compound & space group & experimental value & functional & conduction-band effective mass [m_e] \\
\hline
orpiment (arsenic trisulfide) & - & - & r²SCAN+rVV10 & 1.50 \\
RbKTiCl6 & P312 & - & r²SCAN+rVV10 & 16.00 \\
K$_3$TlF$_4$ & I4/mmm & - & DFT-r2SCAN & 0.93 \\
SrCaMnSe3 & Cmcm & - & r²SCAN+rVV10 & 0.64 \\
CdTe & P63/m & CdTe (zincblende, F-43m): electron mass 0.11 m_e (300 K) & r²SCAN+rVV10 & 0.15 \\
CaP$_7$ & P2$_1$/c & - & DFT-r2SCAN & 0.72 \\
Mg$_2$BiBr & Cmcm & - & r²SCAN+rVV10 & 0.15 \\
type-II clathrate silicon & - & Si (phase not stated): electron mass 0.19 m_e (light electrons (smaller of two masses)) & DFT-r2SCAN & 0.86 \\
calcium diselenite & C2/c & - & DFT-r2SCAN & 3.10 \\
KBaYB$_6$O$_{12}$ & R3 & - & DFT-r2SCAN & 0.58 \\
Pt(NH$_3$)$_4$Cl$_2$·4NH$_3$ & P2$_1$/c & - & r²SCAN+rVV10 & 0.55 \\
C13H22O3 & P21 & - & r²SCAN+rVV10 & 44.00 \\
Rb$_3$PrTm$_2$Te$_6$ & C2/m & - & r²SCAN+rVV10 & 0.50 \\
SrCdOS & P6$_3$mc & - & DFT-r2SCAN & 0.28 \\
Cu3P4S3Br3 & Pnma & - & DFT-r2SCAN & 3.20 \\
C$_{10}$H$_6$Ag$_2$N$_{10}$O$_6$ & C2/c & - & r²SCAN+rVV10 & 8.10 \\